With r²SCAN+rVV10, we obtain for K3CeBi2S6 in C2/m an energy above hull of 0.0 meV/atom, a cohesive energy of 3.91 eV/atom, a density of 4.42 g/cm³ and a formation energy with spin-orbit coupling of -1.293 eV/atom.
With DFT-r2SCAN, we obtain for AgIr₃La₂Ge₄ in #115 an electrons per atom (filled shells, La 5d) of 2.1, a band centre from the Fermi level (filled shells, La 5d) of -2.70 eV, an electrons per atom (filled shells, La 4f) of 0.2, a band centre from the Fermi level (filled shells, La 4f) of -1.91 eV, an electrons per atom (filled shells, Ir 5d) of 8.1 and a band centre from the Fermi level (filled shells, Ir 5d) of -2.74 eV.
Calculations on SnHgK₂ in #63 with DFT-r2SCAN yield an electrons per atom (filled shells, Sn 5p) of 3.8 and a band centre from the valence band top (filled shells, Sn 5p) of -1.26 eV.
Calculations on RhPdGe2 in Pmn21 with DFT-r2SCAN yield a states at the Fermi level per eV per atom of its element (Rh 4d) of 0.51, a states at the Fermi level per eV per atom of its element (Pd 4d) of 0.19, a states at the Fermi level per eV per atom of its element (Ge 4s) of 0.044 and a states at the Fermi level per eV per atom of its element (Ge 4p) of 0.20.